DFT results

GeSc2Se6Si [R3, no. 146]
functional: MACE-MPA-0+D3(BJ) (machine-learned potential)
formation energy: -1.06 eV per atom

Ge2SSe3 [Cm], -2.4% biaxial strain in the (001) plane
functional: r2SCAN+D3(BJ)
lattice constant a: 10.75 Å
lattice constant b: 5.916 Å
lattice constant c: 6.197 Å
density: 4.188 g/cm³
mean distance to the nearest neighbour: 2.293 Å
shortest distance from Ge to its first shell of neighbours: 2.231 Å

Cl6Na2Sn [P-31m, no. 162]
functional: PBEsol
mean electronic relative permittivity: 3.049
long-wavelength refractive index (mean over directions): 1.746

SiTa2 [P-3m1, no. 164], biaxially strained by -3% in the (10-10) plane
functional: LDA
density of states within about 0.2 eV of the Fermi level: 0.430 states/eV per atom
mean Fermi velocity: 5.175 10⁵ m/s
energy relative to the unstrained cell: 16.28 meV/atom
mean in-plane stress, positive in tension: -5.505 GPa

Ca2LaO2 [R-3m, no. 166]
functional: LDA
remark: doubtful: it includes the strain energy of another functional's geometry
formation energy: -2.45 eV per atom

Cu5Rh [P4/mmm, no. 123]
functional: PBEsol
resistivity times mean free path, ρλ (along c): 14.23 10⁻¹⁶ Ω m²

Ti5Zn [P-6m2, no. 187]
functional: PBEsol
formation energy: 0.00 eV per atom

Ir2ScZr [Fm-3m, no. 225]
functional: HSE06
remark: doubtful: it includes the strain energy of another functional's geometry
formation energy: -1.06 eV per atom